| crystal | symmetry | theory | result |
|---|---|---|---|
| CuInPoSe | I2_12_12_1, No. 24 | r2SCAN+rVV10 | solar absorptivity of the opaque material 65 %; luminous transmittance of a 10 nm thick film 47 %; width of the energy range where the principal components of Re ε differ in sign 0.00 eV; average interband ε₂ between 800 and 2500 nm 6.2 |
| Sc6C2ON2 | C2/m | r2SCAN | solar absorptivity of the opaque material 65 %; luminous transmittance of a 10 nm thick film 44 %; width of the energy range where the principal components of Re ε differ in sign 0.00 eV; average interband ε₂ between 800 and 2500 nm 8.7 |
| CoTaTe2 | P21/c | r2SCAN+rVV10 | solar absorptivity of the opaque material 56 %; luminous transmittance of a 10 nm thick film 32 %; width of the energy range where the principal components of Re ε differ in sign 0.00 eV; average interband ε₂ between 800 and 2500 nm 19 |
| B2 EuSe | - | r2SCAN+rVV10 | solar absorptivity of the opaque material 76 %; luminous transmittance of a 10 nm thick film 72 %; average interband ε₂ between 800 and 2500 nm 6.3 |
| YbCd2Sb2 | P-3m1, No. 164 | r2SCAN+rVV10 | solar absorptivity of the opaque material 59 %; luminous transmittance of a 10 nm thick film 30 %; width of the energy range where the principal components of Re ε differ in sign 0.00 eV; average interband ε₂ between 800 and 2500 nm 7.5 |
| ordered Hg0.5Cd0.5Po | R3m, No. 160 | r2SCAN+rVV10 | solar absorptivity of the opaque material 63 %; luminous transmittance of a 10 nm thick film 39 %; width of the energy range where the principal components of Re ε differ in sign 0.00 eV; average interband ε₂ between 800 and 2500 nm 6.6 |
| Hf2Ir3Al9 | Cmcm, No. 63 | r2SCAN | solar absorptivity of the opaque material 48 %; luminous transmittance of a 10 nm thick film 17 %; width of the energy range where the principal components of Re ε differ in sign 0.00 eV; average interband ε₂ between 800 and 2500 nm 18 |
| Cs2Se2Cl | C2/m | r2SCAN+rVV10 | solar absorptivity of the opaque material 78 %; luminous transmittance of a 10 nm thick film 79 %; width of the energy range where the principal components of Re ε differ in sign 0.00 eV; average interband ε₂ between 800 and 2500 nm 7.6 |
| RbAcPd6O8 | Pm-3, No. 200 | r2SCAN | solar absorptivity of the opaque material 60 %; luminous transmittance of a 10 nm thick film 45 %; average interband ε₂ between 800 and 2500 nm 14 |
| CuIn2AsS2 | I-4m2 | r2SCAN | solar absorptivity of the opaque material 72 %; luminous transmittance of a 10 nm thick film 61 %; width of the energy range where the principal components of Re ε differ in sign 0.00 eV; average interband ε₂ between 800 and 2500 nm 3.1 |
| Ag5Se2F | Cm, No. 8 | r2SCAN | solar absorptivity of the opaque material 66 %; luminous transmittance of a 10 nm thick film 45 %; width of the energy range where the principal components of Re ε differ in sign 0.00 eV; average interband ε₂ between 800 and 2500 nm 8.3 |
| TbAuGe | P6_3mc, No. 186 | r2SCAN | solar absorptivity of the opaque material 46 %; luminous transmittance of a 10 nm thick film 11 %; width of the energy range where the principal components of Re ε differ in sign 0.00 eV; average interband ε₂ between 800 and 2500 nm 13 |
| half-Heusler DyPtBi | - | r2SCAN | solar absorptivity of the opaque material 54 %; luminous transmittance of a 10 nm thick film 19 %; average interband ε₂ between 800 and 2500 nm 11 |
| TaO2 | Pbca, No. 61 | r2SCAN | solar absorptivity of the opaque material 65 %; luminous transmittance of a 10 nm thick film 41 %; width of the energy range where the principal components of Re ε differ in sign 0.00 eV; average interband ε₂ between 800 and 2500 nm 2.6 |
| MgGaSb | Pnma | r2SCAN | solar absorptivity of the opaque material 41 %; luminous transmittance of a 10 nm thick film 8 %; width of the energy range where the principal components of Re ε differ in sign 0.00 eV; average interband ε₂ between 800 and 2500 nm 12 |
| ordered TiSb0.5P0.5 | R3m, No. 160 | r2SCAN | solar absorptivity of the opaque material 47 %; luminous transmittance of a 10 nm thick film 26 %; width of the energy range where the principal components of Re ε differ in sign 0.00 eV; average interband ε₂ between 800 and 2500 nm 38 |